Calculated properties

4H-SiC, V$_\text{C}$–Cl$_\text{C}$, 4H polytype, charge +2, spin 1/2, on the quasi-cubic site of C and the quasi-cubic site of C, about C1 symmetry, nucleus: Cl with 3 Si at 2.23 to 2.29 Å, part of the defect, 3.59 Å from the atom with the most spin / DFT-HSE06 / quadrupole coupling eQVzz/h of ³⁵Cl 21.6 MHz / field-gradient asymmetry η 0.14 / net spin on the atom (in its Voronoi cell) -0.004 electrons / net s spin on the atom (in its PAW sphere) -0.001 electrons / net p spin on the atom (in its PAW sphere) -0.001 electrons / net d spin on the atom (in its PAW sphere) -0.001 electrons